When BaMg₂Sn in No. 139 is calculated with r2SCAN, the volume per atom is 35.1 Å³/atom.

When Al₃Au₂Si₅ in No. 11 is calculated with r2SCAN, the volume per atom is 19.3 Å³/atom.

When GaO₆Sb₃ in No. 161 is calculated with r²SCAN+rVV10, the volume per atom is 19.1 Å³/atom.

We ran r²SCAN+rVV10 on BaSr3Si2 in Pmn21 and found that its volume per atom is 34.2 Å³/atom.

When AlCo₂Mn₅ in No. 123 is calculated with r2SCAN, the volume per atom is 13.1 Å³/atom.

When C₂Cu₅S in No. 2 is calculated with r2SCAN, the volume per atom is 12.9 Å³/atom.

We ran r²SCAN+rVV10 on Cs4CuGaTe4 in P-42m and found that its volume per atom is 41.2 Å³/atom.

We ran r2SCAN on Co₂GeMn in No. 225 and found that its volume per atom is 11.5 Å³/atom.